{"compound": "monoclinic Sr₅CaTe₆", "space_group": "C2/m", "method": "r2SCAN+rVV10 and r2SCAN", "vibrational frequency with the highest IR intensity [1/cm]": 129, "integrated intensity of the strongest infrared absorption band [km/mol]": 539, "combined IR intensity of all vibrational modes [km/mol]": 2105, "largest ω_LO among the polar modes [1/cm]": 184}
{"compound": "orthorhombic Rb₂CrO₄", "space_group": "Pnma", "method": "DFT (r2SCAN)", "vibrational frequency with the highest IR intensity [1/cm]": 917, "integrated intensity of the strongest infrared absorption band [km/mol]": 719, "combined IR intensity of all vibrational modes [km/mol]": 2405, "largest ω_LO among the polar modes [1/cm]": 976}
{"compound": "orthorhombic Ba₃Al₂As₄", "space_group": "Pnma", "method": "r2SCAN+rVV10 and r2SCAN", "vibrational frequency with the highest IR intensity [1/cm]": 254, "integrated intensity of the strongest infrared absorption band [km/mol]": 458, "combined IR intensity of all vibrational modes [km/mol]": 3085, "largest ω_LO among the polar modes [1/cm]": 373}
{"compound": "tetragonal Cu₂WTe₄", "space_group": "P-42m", "method": "r2SCAN+rVV10 and r2SCAN", "vibrational frequency with the highest IR intensity [1/cm]": 241, "integrated intensity of the strongest infrared absorption band [km/mol]": 99.6, "combined IR intensity of all vibrational modes [km/mol]": 157, "largest ω_LO among the polar modes [1/cm]": 249}
{"compound": "tetragonal Cu₂RuO₅", "space_group": "P4mm", "method": "r2SCAN+rVV10 and HSE06", "vibrational frequency with the highest IR intensity [1/cm]": 618, "integrated intensity of the strongest infrared absorption band [km/mol]": 2076, "combined IR intensity of all vibrational modes [km/mol]": 3436, "largest ω_LO among the polar modes [1/cm]": 1030}
{"compound": "NiMnF6", "space_group": "R-3", "method": "r2SCAN+U and HSE06", "vibrational frequency with the highest IR intensity [1/cm]": 591, "integrated intensity of the strongest infrared absorption band [km/mol]": 1475, "combined IR intensity of all vibrational modes [km/mol]": 2812, "largest ω_LO among the polar modes [1/cm]": 719}
{"compound": "CdZnSeS", "space_group": "P3m1", "method": "DFT (r2SCAN)", "vibrational frequency with the highest IR intensity [1/cm]": 218, "integrated intensity of the strongest infrared absorption band [km/mol]": 391, "combined IR intensity of all vibrational modes [km/mol]": 917, "largest ω_LO among the polar modes [1/cm]": 305}
{"compound": "Ce2NCl3", "space_group": "Ibam", "method": "r2SCAN+U and HSE06", "vibrational frequency with the highest IR intensity [1/cm]": 343, "integrated intensity of the strongest infrared absorption band [km/mol]": 1680, "combined IR intensity of all vibrational modes [km/mol]": 3904, "largest ω_LO among the polar modes [1/cm]": 555}
{"compound": "lisiguangite (BiCuPtS₃)", "method": "DFT (r2SCAN)", "vibrational frequency with the highest IR intensity [1/cm]": 280, "integrated intensity of the strongest infrared absorption band [km/mol]": 156, "combined IR intensity of all vibrational modes [km/mol]": 1178, "largest ω_LO among the polar modes [1/cm]": 370}
{"compound": "Ca3Ga2N4", "space_group": "C2/c", "method": "DFT (r2SCAN)", "vibrational frequency with the highest IR intensity [1/cm]": 458, "integrated intensity of the strongest infrared absorption band [km/mol]": 1873, "combined IR intensity of all vibrational modes [km/mol]": 9269, "largest ω_LO among the polar modes [1/cm]": 707}
{"compound": "BaAgScTe3", "space_group": "P21/m", "method": "r2SCAN+rVV10 and r2SCAN", "vibrational frequency with the highest IR intensity [1/cm]": 155, "integrated intensity of the strongest infrared absorption band [km/mol]": 674, "combined IR intensity of all vibrational modes [km/mol]": 1634, "largest ω_LO among the polar modes [1/cm]": 239}
{"compound": "trigonal Bi₂Mg₄O₉", "space_group": "P-3c1", "method": "DFT (r2SCAN)", "vibrational frequency with the highest IR intensity [1/cm]": 447, "integrated intensity of the strongest infrared absorption band [km/mol]": 1872, "combined IR intensity of all vibrational modes [km/mol]": 9389, "largest ω_LO among the polar modes [1/cm]": 651}
{"compound": "orthorhombic Cs₄Ni₃F₁₀", "space_group": "Cmce", "method": "r2SCAN+U and HSE06", "vibrational frequency with the highest IR intensity [1/cm]": 388, "integrated intensity of the strongest infrared absorption band [km/mol]": 481, "combined IR intensity of all vibrational modes [km/mol]": 2966, "largest ω_LO among the polar modes [1/cm]": 482}
{"compound": "barium chlorapatite (Ba₅(PO₄)₃Cl)", "method": "DFT (r2SCAN)", "vibrational frequency with the highest IR intensity [1/cm]": 996, "integrated intensity of the strongest infrared absorption band [km/mol]": 4928, "combined IR intensity of all vibrational modes [km/mol]": 12397, "largest ω_LO among the polar modes [1/cm]": 1078}
{"compound": "tetragonal Cs₂HgO₂", "space_group": "I4/mmm", "method": "r2SCAN+rVV10 and r2SCAN", "vibrational frequency with the highest IR intensity [1/cm]": 617, "integrated intensity of the strongest infrared absorption band [km/mol]": 904, "combined IR intensity of all vibrational modes [km/mol]": 1468, "largest ω_LO among the polar modes [1/cm]": 686}
{"compound": "monoclinic La₂MgNbO₆", "space_group": "P2₁/c", "method": "r2SCAN and HSE06", "vibrational frequency with the highest IR intensity [1/cm]": 318, "integrated intensity of the strongest infrared absorption band [km/mol]": 1695, "combined IR intensity of all vibrational modes [km/mol]": 9976, "largest ω_LO among the polar modes [1/cm]": 677}
{"compound": "orthorhombic KNaSe", "space_group": "Pnma", "method": "r2SCAN+rVV10 and r2SCAN", "vibrational frequency with the highest IR intensity [1/cm]": 180, "integrated intensity of the strongest infrared absorption band [km/mol]": 61.0, "combined IR intensity of all vibrational modes [km/mol]": 352, "largest ω_LO among the polar modes [1/cm]": 218}
{"compound": "langasite Ba₃Fe₃NbSi₂O₁₄", "method": "r2SCAN+U and HSE06", "vibrational frequency with the highest IR intensity [1/cm]": 531, "integrated intensity of the strongest infrared absorption band [km/mol]": 3703, "combined IR intensity of all vibrational modes [km/mol]": 22025, "largest ω_LO among the polar modes [1/cm]": 1014}
{"compound": "orthorhombic BaSb₂Xe₅F₂₂", "space_group": "Fmmm", "method": "DFT (r2SCAN)", "vibrational frequency with the highest IR intensity [1/cm]": 526, "integrated intensity of the strongest infrared absorption band [km/mol]": 758, "combined IR intensity of all vibrational modes [km/mol]": 5770, "largest ω_LO among the polar modes [1/cm]": 674}
{"compound": "Ba2Sr2Bi2S", "space_group": "I4/mmm", "method": "r2SCAN+rVV10 and r2SCAN", "vibrational frequency with the highest IR intensity [1/cm]": 327, "integrated intensity of the strongest infrared absorption band [km/mol]": 688, "combined IR intensity of all vibrational modes [km/mol]": 1905, "largest ω_LO among the polar modes [1/cm]": 338}
{"compound": "Tl2PtCl6", "space_group": "Fm-3m", "method": "r2SCAN+rVV10 and r2SCAN", "vibrational frequency with the highest IR intensity [1/cm]": 332, "integrated intensity of the strongest infrared absorption band [km/mol]": 329, "combined IR intensity of all vibrational modes [km/mol]": 586, "largest ω_LO among the polar modes [1/cm]": 341}
{"compound": "monoclinic Zn₂Fe₃VO₈", "space_group": "C2/m", "method": "r2SCAN+U and HSE06", "vibrational frequency with the highest IR intensity [1/cm]": 354, "integrated intensity of the strongest infrared absorption band [km/mol]": 1632, "combined IR intensity of all vibrational modes [km/mol]": 11048, "largest ω_LO among the polar modes [1/cm]": 668}
{"compound": "triclinic Sm₂Cu(SO₄)₂(TeO₃)₂", "space_group": "P-1", "method": "r2SCAN and HSE06", "vibrational frequency with the highest IR intensity [1/cm]": 1190, "integrated intensity of the strongest infrared absorption band [km/mol]": 2364, "combined IR intensity of all vibrational modes [km/mol]": 14692, "largest ω_LO among the polar modes [1/cm]": 1251}
{"compound": "MgInGaO4", "space_group": "R3m", "method": "DFT (r2SCAN)", "vibrational frequency with the highest IR intensity [1/cm]": 523, "integrated intensity of the strongest infrared absorption band [km/mol]": 1285, "combined IR intensity of all vibrational modes [km/mol]": 4164, "largest ω_LO among the polar modes [1/cm]": 683}
{"compound": "orthorhombic Ag₂PdF₅", "space_group": "Immm", "method": "r2SCAN and HSE06", "vibrational frequency with the highest IR intensity [1/cm]": 523, "integrated intensity of the strongest infrared absorption band [km/mol]": 500, "combined IR intensity of all vibrational modes [km/mol]": 1612, "largest ω_LO among the polar modes [1/cm]": 568}
{"compound": "triclinic AgAu₂F₁₂", "space_group": "P-1", "method": "r2SCAN+rVV10 and HSE06", "vibrational frequency with the highest IR intensity [1/cm]": 631, "integrated intensity of the strongest infrared absorption band [km/mol]": 463, "combined IR intensity of all vibrational modes [km/mol]": 2086, "largest ω_LO among the polar modes [1/cm]": 679}
{"compound": "monoclinic VP₂O₇", "space_group": "P2₁", "method": "r2SCAN+U and HSE06", "vibrational frequency with the highest IR intensity [1/cm]": 982, "integrated intensity of the strongest infrared absorption band [km/mol]": 2229, "combined IR intensity of all vibrational modes [km/mol]": 15370, "largest ω_LO among the polar modes [1/cm]": 1266}
{"compound": "orthorhombic BaGd₂S₄", "space_group": "Pnma", "method": "r2SCAN+rVV10 and HSE06", "vibrational frequency with the highest IR intensity [1/cm]": 186, "integrated intensity of the strongest infrared absorption band [km/mol]": 1189, "combined IR intensity of all vibrational modes [km/mol]": 3303, "largest ω_LO among the polar modes [1/cm]": 332}
{"compound": "Li2Cu5Si4O14", "space_group": "P-1", "method": "r2SCAN and HSE06", "vibrational frequency with the highest IR intensity [1/cm]": 897, "integrated intensity of the strongest infrared absorption band [km/mol]": 2221, "combined IR intensity of all vibrational modes [km/mol]": 16287, "largest ω_LO among the polar modes [1/cm]": 1076}
{"compound": "ScNbCo2Sb2", "space_group": "Pmn21", "method": "DFT (r2SCAN)", "vibrational frequency with the highest IR intensity [1/cm]": 255, "integrated intensity of the strongest infrared absorption band [km/mol]": 775, "combined IR intensity of all vibrational modes [km/mol]": 3569, "largest ω_LO among the polar modes [1/cm]": 313}
{"compound": "tetragonal NaAuF₄", "space_group": "I4/mcm", "method": "DFT (r2SCAN)", "vibrational frequency with the highest IR intensity [1/cm]": 569, "integrated intensity of the strongest infrared absorption band [km/mol]": 330, "combined IR intensity of all vibrational modes [km/mol]": 890, "largest ω_LO among the polar modes [1/cm]": 626}
{"compound": "monoclinic CaV₂O₄", "space_group": "P2₁/m", "method": "r2SCAN+U and HSE06", "vibrational frequency with the highest IR intensity [1/cm]": 405, "integrated intensity of the strongest infrared absorption band [km/mol]": 1117, "combined IR intensity of all vibrational modes [km/mol]": 5510, "largest ω_LO among the polar modes [1/cm]": 699}